Simulation summary

r²SCAN + harmonic transition-state theory predicts that diffusion of interstitial nitrogen in niobium(IV) carbide (space group Fm-3m) (under 1 bar of N2, as if the solution stayed dilute and no compound formed) (remark: not checked against measurements; the defect's cell may have distorted, which slightly raises its energy; the barrier differs much at the rougher settings that chose the path) has a log₁₀[Φ/(atoms m⁻¹ s⁻¹)] at 100 °C of -45.4, a log₁₀[Φ/(atoms m⁻¹ s⁻¹)] at 400 °C of -17.1 and a log₁₀[Φ/(atoms m⁻¹ s⁻¹)] at 800 °C of -3.9.

r²SCAN + harmonic transition-state theory predicts that diffusion of interstitial bromine in AlOs (space group Pm-3m) (under 1 bar of Br2, as if the solution stayed dilute and no compound formed) (remark: not checked against measurements; the small cell strains the interstitial, raising its energy; the small cell strains the saddle, raising its energy) has a log₁₀[Φ/(atoms m⁻¹ s⁻¹)] at 100 °C of -109.1, a log₁₀[Φ/(atoms m⁻¹ s⁻¹)] at 400 °C of -52.8 and a log₁₀[Φ/(atoms m⁻¹ s⁻¹)] at 800 °C of -26.6.

r²SCAN+rVV10 + harmonic transition-state theory on rescaled r²SCAN geometries and vibrations predicts that diffusion of interstitial nitrogen in titanium (space group P6₃/mmc) (in the fastest direction, within the (001) plane, under 1 bar of N2, as if the solution stayed dilute and no compound formed) (remark: the same calculation in r2SCAN missed its lab check on diffusivities; beyond the dilute limit, so only a formal value) has a log₁₀[Φ/(atoms m⁻¹ s⁻¹)] at 100 °C of 43.8, a log₁₀[Φ/(atoms m⁻¹ s⁻¹)] at 400 °C of 32.6 and a log₁₀[Φ/(atoms m⁻¹ s⁻¹)] at 800 °C of 27.5.

PBEsol + harmonic transition-state theory on rescaled r²SCAN geometries and vibrations gives diffusion of interstitial bromine in platinum dialuminide (space group Fm-3m) (at rest Br takes a site of Pt and pushes that atom out, under 1 bar of Br2, as if the solution stayed dilute and no compound formed) (remark: not checked against measurements; the lowest interstitial has a host atom off its site, which may take a high barrier to reach; in the undisturbed crystal it would dissolve less, bind to vacancies much more strongly and perhaps move faster; one saddle of the network is mostly a move of host atoms, with an assumed prefactor; reaching this path from the most stable site may cost more) a log₁₀[Φ/(atoms m⁻¹ s⁻¹)] at 100 °C of -27.1, a log₁₀[Φ/(atoms m⁻¹ s⁻¹)] at 400 °C of -6.8 and a log₁₀[Φ/(atoms m⁻¹ s⁻¹)] at 800 °C of 2.7.